DFT results

Task: estimate the TASK result for the (110) surface of CaNbO4 in P-1 (11.2 Å film).
Answer: calculated band gap 3.83 eV

Task: estimate the HSE06+D3 result for a nanosheet of TiSn2S6 in P-31m, trigonal (2 monolayers).
Answer: calculated band gap 1.43 eV

Task: estimate the HSEsol result for Sc4AlInSi4 in P4/m, tetragonal.
Answer: calculated band gap 0.00 eV

Q: What does HSE06+D3(BJ) give for TaWMoSe6 in Cm?
A: The calculated band gap is 0.00 eV.

Q: What does r²SCAN give for Cs2KCr3Te6 in C2/m?
A: The calculated band gap is 0.52 eV.

Q: What does PBEsol give for the (010) surface of Sc3Ga2N5 in Immm (8.9 Å film)?
A: The calculated band gap is 0.84 eV.

Task: estimate the PBEsol result for the (001) facet of CaMg4Au2 in P42/mnm, tetragonal (d_slab = 8.9 Å).
Answer: calculated band gap 0.00 eV

Task: estimate the PBEsol result for the (010) facet of WAs2 in Cmc21, orthorhombic (d_slab = 17.6 Å).
Answer: calculated band gap 0.00 eV

Task: estimate the M06-SX result for Ba4Mg4AsP3O2 in Amm2.
Answer: calculated band gap 1.01 eV

Task: estimate the LDA result for a nanosheet of NbSn2S6 in P-31m, trigonal (2 monolayers).
Answer: calculated band gap 0.00 eV

Task: estimate the LDA result for the (110) facet of Y4ScAg5 in P4/mmm, tetragonal (d_slab = 9.9 Å).
Answer: calculated band gap 0.00 eV

Q: What does HSEsol give for the (100) facet of K2CuVS4 in Fddd, orthorhombic (d_slab = 6.7 Å)?
A: The calculated band gap is 0.34 eV.

Q: What does PBEsol0 give for KNaTl2Cl8 in I-4, tetragonal?
A: The calculated band gap is 4.18 eV.

Task: estimate the LDA result for the (110) surface of RhInBi in F-43m (11.4 Å film).
Answer: calculated band gap 0.00 eV

Q: What does r²SCAN+SOC give for the (100) facet of PdAu2Al6 in Immm, orthorhombic (d_slab = 8.5 Å)?
A: The calculated band gap is 0.00 eV.

Q: What does r²SCAN give for UReO6 in P4/mmm?
A: The calculated band gap is 0.00 eV.